DFT-r2SCAN predicts that the largely disordered Hf<sub>3</sub>Ru/a-HfO<sub>2</sub> interface, with 4.5 O/nm² at the interface (remark: a learned potential made the glass) has a workfunction of the detached gate metal of 3.813 eV.
DFT-r2SCAN gives GaN (0001) covered by CoGa an interfacial energy σ of 1.04 J/m².
r2SCAN+rVV10 predicts that P-4m2 InGaP<sub>2</sub> (100) [zincblende (110)] grown on Pnnm RuAs<sub>2</sub> (010) has a work of separation of 1.68 J/m², a smallest cross-interface atomic separation of 2.43 angstrom and an interfacial dipole of 0.28 eV.
r2SCAN+rVV10 predicts that Pm-3m MgAu (111) grown on P-3m1 Pr<sub>2</sub>O<sub>3</sub> (0001) has a smallest cross-interface atomic separation of 2.00 angstrom and an interfacial dipole of 0.39 eV.
r2SCAN with HSE06 band edges predicts that AlN (000-1) covered by VSb<sub>2</sub> (remark: this method failed its lab check) has an E<sub>c</sub> − E<sub>F</sub> at the interface of 2.93 eV and an E<sub>F</sub> − E<sub>v</sub> at the interface of 2.68 eV.
DFT-r2SCAN predicts that SiGe (001) covered by Pd<sub>5</sub>B<sub>2</sub> has an interfacial energy σ of 0.12 J/m².
DFT-HSE06 gives (001)-oriented TiSi contact on (111)-oriented silicon, with phosphorus substituted for silicon at the interface (1.95×10¹⁴ cm⁻²) (remark: an idealized interface; the same calculation in r2SCAN failed its lab check) an n-type Schottky barrier height of 0.24 eV and a φ<sub>B</sub>,p of 0.91 eV.
HSE06+SOC gives HgCdS (Hg fraction 0.5625)/MgSeTe (Te fraction 0.0625), (001) orientation, at the in-plane lattice constant of InP a conduction-band edge of MgSe<sub>0.9375</sub>Te<sub>0.0625</sub> above that of Hg<sub>0.5625</sub>Cd<sub>0.4375</sub>S of 1.845 eV, a valence-band edge of Hg<sub>0.5625</sub>Cd<sub>0.4375</sub>S above that of MgSe<sub>0.9375</sub>Te<sub>0.0625</sub> of 0.295 eV, a theoretical band gap of Hg<sub>0.5625</sub>Cd<sub>0.4375</sub>S of 1.044 eV and a theoretical band gap of MgSe<sub>0.9375</sub>Te<sub>0.0625</sub> of 3.183 eV.
r2SCAN+rVV10 gives Pm-3m NiAl(110) on P-4m2 AlInAs2(100) [zincblende (110)] a smallest cross-interface atomic separation of 2.44 angstrom and an interfacial dipole of 0.48 eV.
r2SCAN+rVV10 predicts that Pnma PdSi(011) on I4/mmm Bi2O2Se(112) (remark: this method failed a lab check: work of separation) has a work of separation of 1.81 J/m².
r2SCAN+rVV10 with HSE06 band edges gives the 1L GaSe/TiS<sub>2</sub> interface (remark: this method failed a lab check: a barrier's change between two contacts, against spectra) an E<sub>c</sub> − E<sub>F</sub> at the interface of 2.387 eV and an E<sub>F</sub> − E<sub>v</sub> at the interface of 0.601 eV.
r2SCAN+rVV10 gives P4/nmm LaOBr (001) grown on Pm-3m FeCo (110) (remark: an idealized interface; this method failed its lab check) an inverse interfacial capacitance density including ionic relaxation of 0.0 m²/F and a static EOT adder with relaxed ions of 0.0 angstrom.
r2SCAN+rVV10 with HSE06 band edges predicts that I-42d AgAlSe2(101) on Pbam PbZrO3(001) has a valence-band edge of AgAlSe<sub>2</sub> above that of PbZrO<sub>3</sub> of 1.54 eV and a conduction-band edge of AgAlSe<sub>2</sub> above that of PbZrO<sub>3</sub> of 0.32 eV.
r2SCAN+rVV10 predicts that a bilayer with MoTe<sub>2</sub> on top of ZrSe<sub>3</sub> has an interlayer binding energy of 17.16 meV/Å², a d<sub>int</sub> of 3.694 angstrom and an interfacial dipole of -0.025 eV.
r2SCAN+rVV10 predicts that P4/mmm FePd (101) grown on P6<sub>3</sub>mc BeO (0001)A (remark: this method failed a lab check: work of separation) has a work of separation of 1.85 J/m².
r2SCAN+rVV10 gives P-6m2 ZrTe (10-11) grown on Fm-3m Pt (111) a work of separation of 3.83 J/m², a smallest cross-interface atomic separation of 2.53 angstrom and a contact potential difference Φ(ZrTe) − Φ(Pt) of -2.65 eV.
HSE06+SOC gives Si/SiGe (Ge fraction 0.375), (001) orientation, at the in-plane lattice constant of Si<sub>0.625</sub>Ge<sub>0.375</sub> a conduction-band edge of Si<sub>0.625</sub>Ge<sub>0.375</sub> above that of Si of 0.317 eV, a valence-band edge of Si above that of Si<sub>0.625</sub>Ge<sub>0.375</sub> of -0.202 eV, a theoretical band gap of Si of 0.875 eV and a theoretical band gap of Si<sub>0.625</sub>Ge<sub>0.375</sub> of 0.990 eV.
a dielectric-dependent hybrid+SOC gives β-AlIn<sub>0.5</sub>Ga<sub>0.5</sub>O<sub>3</sub>/β-Ga<sub>2</sub>O<sub>3</sub>, (−201) orientation, at the in-plane lattice constant of β-Ga<sub>2</sub>O<sub>3</sub> (remark: this method failed a lab check: barrier for holes) a valence-band edge of β-AlIn<sub>0.5</sub>Ga<sub>0.5</sub>O<sub>3</sub> above that of β-Ga<sub>2</sub>O<sub>3</sub> of 0.217 eV.
r2SCAN+rVV10 with HSE06 band edges predicts that Fd-3m Ge (111)/C2/c LaNbO<sub>4</sub> (22-1) has a valence-band edge of Ge above that of LaNbO<sub>4</sub> of 3.67 eV and a conduction-band edge of Ge above that of LaNbO<sub>4</sub> of -0.92 eV.
r2SCAN+rVV10 predicts that Cmcm NiB(010) on P63/mmc InSe(0001) has a smallest cross-interface atomic separation of 2.59 angstrom and an interfacial dipole of 0.58 eV.
r2SCAN+rVV10 predicts that Pm-3m TiRu (110) grown on F-43m CdS (110) (remark: this method failed a lab check: work of separation) has a work of separation of 2.21 J/m².
r2SCAN+rVV10 with HSE06 band edges gives a bilayer with Mo<sub>0.25</sub>W<sub>0.75</sub>S<sub>2</sub> on top of WSe<sub>2</sub> (remark: this method failed a lab check: barrier for holes) a valence-band edge of WSe<sub>2</sub> above that of Mo<sub>0.25</sub>W<sub>0.75</sub>S<sub>2</sub> of 0.728 eV.
r2SCAN+rVV10 predicts that Pm-3m TbMg (100) grown on R-3m CuCrO<sub>2</sub> (1-102) (remark: this method failed a lab check: work of separation) has a work of separation of 2.85 J/m².
r2SCAN with HSE06 band edges gives Ge (111) covered by TiGa<sub>3</sub> (remark: this method failed its lab check) an E<sub>c</sub> − E<sub>F</sub> at the interface of 0.67 eV and an E<sub>F</sub> − E<sub>v</sub> at the interface of -0.02 eV.
r2SCAN with HSE06 band edges gives β-Ga<sub>2</sub>O<sub>3</sub> (001) covered by ReB<sub>2</sub> (remark: this method failed its lab check) an E<sub>c</sub> − E<sub>F</sub> at the interface of 0.30 eV and an E<sub>F</sub> − E<sub>v</sub> at the interface of 3.88 eV.
r2SCAN+rVV10 predicts that F-43m CdS (100) grown on P4<sub>3</sub>2<sub>1</sub>2 ZnP<sub>2</sub> (001) has a work of separation of 0.53 J/m², a smallest cross-interface atomic separation of 2.38 angstrom and an interfacial dipole of 0.03 eV.
DFT-r2SCAN gives N-terminated diamond (111) covered by YC<sub>2</sub> an interfacial energy σ of 3.65 J/m².
DFT-r2SCAN predicts that BeTe (001) covered by ScRu has an interfacial energy σ of -0.30 J/m².
r2SCAN+rVV10 with HSE06 band edges gives monolayer MoTe2 on RuAl(110) (remark: this method failed a lab check: a barrier's change between two contacts, against spectra) an E<sub>c</sub> − E<sub>F</sub> at the interface of 0.659 eV and an E<sub>F</sub> − E<sub>v</sub> at the interface of 0.717 eV.
r2SCAN with HSE06 band edges gives CuZr on amorphous HfO2 (remark: a learned potential made the glass; doubtful) an E<sub>F</sub> − E<sub>v</sub> at the interface of 4.306 eV.
r2SCAN+rVV10 gives Pm-3m ScF<sub>3</sub> (110) grown on F-43m BeSe (110) a work of separation of 1.06 J/m², a smallest cross-interface atomic separation of 1.53 angstrom and an interfacial dipole of 0.70 eV.
r2SCAN with HSE06 band edges gives YRh2 on SiGe(110) (remark: this method failed its lab check) an E<sub>c</sub> − E<sub>F</sub> at the interface of 0.61 eV and an E<sub>F</sub> − E<sub>v</sub> at the interface of 0.42 eV.